First-principles data

* an isolated pair of neutral C and Hg atoms, lowest electronic state found, relative to the separate atoms: scalar-relativistic LDA (remark: not checked against measurements) V(r = 0.5 Å) 768.0 eV, V(r = 0.6 Å) 430.9 eV, V(r = 0.7 Å) 246.2 eV, V(r = 0.8 Å) 144.0 eV, V(r = 0.9 Å) 86.36 eV, V(r = 1 Å) 52.56 eV
* isolated neutral S–Ba diatomic system, lowest state found, E(AB) − E(A) − E(B): scalar-relativistic LDA (remark: not checked against measurements) V(r = 0.6 Å) 909.6 eV, V(r = 0.7 Å) 547.4 eV, V(r = 0.8 Å) 351.9 eV, V(r = 0.9 Å) 238.9 eV, V(r = 1 Å) 162.9 eV, V(r = 1.1 Å) 111.3 eV
* isolated neutral Rb–Ag diatomic system, lowest state found, E(AB) − E(A) − E(B): scalar-relativistic LDA (remark: not checked against measurements) V(r = 1.3 Å) 51.46 eV, V(r = 1.4 Å) 33.50 eV, V(r = 1.5 Å) 21.69 eV, V(r = 1.6 Å) 13.89 eV, V(r = 1.8 Å) 5.273 eV, V(r = 2 Å) 1.394 eV
* isolated neutral Ne–I diatomic system, lowest state found, E(AB) − E(A) − E(B): scalar-relativistic ωB97M-V (remark: not checked against measurements) V(r = 0.2 Å) 9511.0 eV, V(r = 0.25 Å) 5860.7 eV, V(r = 0.3 Å) 3886.2 eV, V(r = 0.35 Å) 2714.1 eV, V(r = 0.4 Å) 1938.2 eV, V(r = 0.45 Å) 1400.6 eV
* an isolated pair of neutral Li and W atoms, lowest electronic state found, relative to the separate atoms: scalar-relativistic PBE0 (remark: not checked against measurements) V(r = 0.125 Å) 9298.9 eV, V(r = 0.15 Å) 6631.4 eV, V(r = 0.2 Å) 3663.6 eV, V(r = 0.25 Å) 2219.9 eV, V(r = 0.3 Å) 1447.4 eV, V(r = 0.35 Å) 990.1 eV
* isolated neutral F–Nb diatomic system, lowest state found, E(AB) − E(A) − E(B): scalar-relativistic PBE0 (remark: not checked against measurements) V(r = 0.5 Å) 753.5 eV, V(r = 0.6 Å) 424.0 eV, V(r = 0.7 Å) 236.4 eV, V(r = 0.8 Å) 133.2 eV, V(r = 0.9 Å) 76.81 eV, V(r = 1 Å) 44.85 eV